First-principles data

According to PBEsol, CdSnO$_{2}$ (I$\bar{4}$2d) has an energy of formation of -0.99 eV/atom. According to WC, CsKMgPb (Ama2) has an energy of formation of -0.21 eV/atom. According to TM, C$_{30}$H$_{20}$OTe (P$\bar{1}$) (remark: doubtful: it includes the strain energy of another functional's geometry) has an energy of formation of 0.00 eV/atom. At the mBEEF level, Ge$_{2}$SnSe$_{2}$Te$_{2}$ (C2/m) (remark: doubtful: it includes the strain energy of another functional's geometry) shows an energy of formation of 0.02 eV/atom. At the r²SCAN+rVV10 level, Mo$_{4}$TiSe$_{8}$Te$_{2}$ (P3m1) shows an energy of formation of -0.57 eV/atom. At the HSE06 level, ZrRhCuIn (F$\bar{4}$3m) (remark: doubtful: it includes the strain energy of another functional's geometry) shows an energy of formation of -0.60 eV/atom. At the AM05 level, Sr2Pd3ZnGa4 (P-4m2) (remark: doubtful: it includes the strain energy of another functional's geometry) shows an energy of formation of -0.60 eV/atom. At the MACE-MPA-0 (machine-learned potential) level, LuTaO4 (Cmc21) shows an energy of formation of -3.39 eV/atom. According to PBEsol, Au$_{8}$Zn$_{2}$In (C2/m) has an energy of formation of -0.15 eV/atom. Experiment gives MgSiO3 (enstatite, Pbca) a formation enthalpy of -1545 kJ/mol (298 K). At the RPA@r²SCAN level, magnesium metasilicate post-perovskite (Cmcm) shows an energy of formation of -2.90 eV/atom. At the r²SCAN+rVV10 level, Ca$_{5}$Mn$_{5}$O$_{13}$ (P4/m) (remark: not the ground state; doubtful: it includes the strain energy of another functional's geometry) shows an energy of formation of -2.69 eV/atom. At the SevenNet-0 (machine-learned potential) level, Co2TaN3 (C2/m) shows an energy of formation of -0.16 eV/atom. According to PET-OMat-S (machine-learned potential), ordered Hf$_{0.5}$Ti$_{0.5}$Se$_{2}$ (C2) (remark: doubtful: it includes the strain energy of another functional's geometry) has an energy of formation of -1.20 eV/atom. At the HSE06 level, LuBiO$_{2}$ (R$\bar{3}$m) (remark: doubtful: it includes the strain energy of another functional's geometry) shows an energy of formation of -2.46 eV/atom. According to r²SCAN+D3(BJ)-ATM+SOC, LaAu4Cd3 (P4/mmm) (remark: doubtful: it includes the strain energy of another functional's geometry) has an energy of formation of -0.32 eV/atom. According to AM05, Ge$_{3}$Sn$_{4}$ (C2/m) (remark: doubtful: it includes the strain energy of another functional's geometry) has an energy of formation of 0.15 eV/atom. At the r²SCAN+D3(BJ) level, VHfTaS$_{6}$ (R$\bar{3}$) (ordering with R$\bar{3}$ symmetry, 0% of pairs unlike) shows an energy of formation of -1.39 eV/atom. According to HSE06, Ta3Co7FeAl (P3m1) has an energy of formation of -0.15 eV/atom. At the OFR2 level, Sc2AuIn3 (P3m1) shows an energy of formation of -0.52 eV/atom. According to LDA, Ti$_{2}$MnIr$_{2}$PdAl$_{2}$ (P$\bar{4}$m2) (remark: doubtful: it includes the strain energy of another functional's geometry) has an energy of formation of -0.88 eV/atom. According to SOGGA, CdHgSn$_{2}$S$_{4}$ (I$\bar{4}$2m) (remark: doubtful: it includes the strain energy of another functional's geometry) has an energy of formation of -0.19 eV/atom. According to RPA@r²SCAN, Cd$_{2}$SnZnO$_{4}$ (Imm2) has an energy of formation of -1.10 eV/atom. According to r²SCAN, Mg$_{3}$Hg$_{3}$S$_{2}$Te$_{4}$ (P3m1) has an energy of formation of -0.67 eV/atom. According to PBEsol, V2CrFe9 (P4/mmm) (remark: doubtful: it relaxed to a cell whose proportions differ from the given one's by over 8%) has an energy of formation of -0.08 eV/atom.